Computed values

According to optB88-vdW//rev-vdW-DF2, the reaction Ir(C2H4)2(acac)* → Ir(CH3C(O)CC(CH3)O)(C2H4)2* + H* on Ir(111) precovered with 5.0 C2H5 per nm² (1.61 nm² cell, acac: acetylacetonate) (remark: the same calculation in rev-vdW-DF2 missed its lab check on clean surfaces' barriers; the barrier may be far too high, as the top wasn't joined to the reactant; no saddle, as the path falls straight to the products) has an energy of the proposed path's top above the adsorbed reactant of 2.84 eV. At the rev-vdW-DF2 level, the reaction Al(CH3CH(CH2)CH3)3* → Al(CH3CH(CH2)CH3)2* + CH3CH(CH2)CH3* on Al/Sc-terminated Al3Sc(111) precovered with 10.3 Sc per nm² (2.03 nm² cell) (remark: this method missed its lab check on clean surfaces' barriers; the surface itself rearranges; no saddle was found on the path) shows an energy of the proposed path's top above the adsorbed reactant of 0.33 eV, an energy of the proposed path's top relative to the gas-phase reactant of -2.88 eV and an energy of the proposed path's top less that on the clean surface, both relative to the gas of -1.57 eV. According to optB88-vdW//rev-vdW-DF2, Ti(cyclo[CCHCHCHCHCH])* dissociation on Si/Ti-terminated Ti5Si3(0001) (yielding Ti* + cyclo[CCHCHCHCHCH]*) (remark: the same calculation in rev-vdW-DF2 missed its lab check; the program warned about an electronic state; no saddle, and the path may rise further) has an energy of the proposed path's top above the adsorbed reactant of 0.93 eV. At the optB88-vdW//rev-vdW-DF2 level, the reaction Co(tmeda)Cl2* → Co(tmeda)Cl* + Cl* on Si-terminated CoSi2(111) precovered with 6.1 I per nm² (1.49 nm² cell, tmeda: tetramethylethylenediamine) (remark: the same calculation in rev-vdW-DF2 missed its lab check on clean surfaces' barriers; an adsorbed state may be short-lived; the layer rearranges into a higher form than its reference, and a lower one may exist; the search may have missed a lower arrangement of the layer; no saddle, and the path may rise further) shows an energy of the proposed path's top above the adsorbed reactant of 0.86 eV. According to RPBE//rev-vdW-DF2, the reaction Mo((CH3)3CN)Cl2* → Mo((CH3)3CN)Cl* + Cl* on Mo(110) (remark: a bond is so stretched that an adsorbate may be little more than its pieces; no saddle, as the path falls straight to the products; the top lies below the separated reactants or products) has an energy of the proposed path's top above the adsorbed reactant of -0.03 eV. At the optB88-vdW//rev-vdW-DF2 level, the reaction Zn(C2H5)2* → Zn(C2H5)* + C2H5* on Ru(0001) precovered with 4.9 C2H5 per nm² (1.02 nm² cell) (remark: the same calculation in rev-vdW-DF2 missed its lab check on clean surfaces' barriers; an adsorbed state may be short-lived; the layer has a lower arrangement that the search missed; the search may have missed a lower arrangement of the layer; no saddle, as the path falls straight to the products) shows an energy of the proposed path's top above the adsorbed reactant of 0.11 eV. According to rev-vdW-DF2, the reaction CuI* → Cu* + I* on Al-terminated θ-CuAl2(001) precovered with 6.8 CH3 per nm² (1.46 nm² cell) (remark: this method missed its lab check on clean surfaces' barriers; the surface itself rearranges; the layer rearranges into a higher form than its reference, and a lower one may exist; no saddle, as the path falls straight to the products) has an energy of the proposed path's top above the adsorbed reactant of 0.15 eV and an energy of the proposed path's top relative to the gas-phase reactant of -2.71 eV. According to r²SCAN+rVV10//rev-vdW-DF2, the step CoH(PF3)4* → Co(PF3)4* + H* on H-precovered CoSi(100) (Co/Si termination, 10.2 H nm⁻²) (1.56 nm² cell) (remark: the same calculation in rev-vdW-DF2 missed its lab check on clean surfaces' barriers; the barrier may be too high, as the path starts above the reactants' lowest state; no saddle, and the path may rise further; the slab's lower magnetic state isn't used) has an energy of the proposed path's top above the adsorbed reactant of 0.59 eV and an energy of the proposed path's top relative to the gas-phase reactant of -0.07 eV. At the RPBE//rev-vdW-DF2 level, dissociation of adsorbed RuF5 into RuF4* and F* on the Ru/Si-terminated (110) surface of CsCl-type RuSi at a H precoverage of 10.3 nm⁻² (0.97 nm² cell) (remark: the layer rearranges into a higher form than its reference, and a lower one may exist; it may split as it lands; the barrier may be far too high, as the path may not begin at the reactant's lowest pose; the barrier may be far too high, as the top wasn't joined to the reactant; no saddle, as the path falls straight to the products) shows an energy of the proposed path's top above the adsorbed reactant of 0.66 eV. At the rev-vdW-DF2 level, Al(C2H5)2(acac)* → Al(C2H5)2* + acac* on the Al-terminated Ni2Al3(10-11) surface (acac: acetylacetonate) (remark: this method missed its lab check; no saddle was found on the path) shows an energy of the proposed path's top above the adsorbed reactant of 1.07 eV and an energy of the proposed path's top relative to the gas-phase reactant of -1.70 eV. According to optB88-vdW//rev-vdW-DF2, the reaction Zr(CH3C(CH2)CH3)Cp2Cl* → ZrCp2Cl* + CH3C(CH2)CH3* on Al-terminated D023-ZrAl3(110) (remark: the same calculation in rev-vdW-DF2 missed its lab check; no saddle was found on the path) has an energy of the proposed path's top above the adsorbed reactant of 0.21 eV. According to r²SCAN+rVV10//rev-vdW-DF2, CHCCHCC* → CHCC* + CHC* on O-precovered (6.6 nm⁻²) Al/Co-terminated CoAl(110) (0.91 nm² cell) (remark: the same calculation in rev-vdW-DF2 missed its lab check on clean surfaces' barriers; the layer rearranges into a higher form than its reference, and a lower one may exist; the energy of spin polarization is rev-vdW-DF2's; the barrier may be far too high, as the top wasn't joined to the reactant; no saddle, as the path falls straight to the products; the slab's lower magnetic state isn't used) has an energy of the proposed path's top above the adsorbed reactant of 1.55 eV.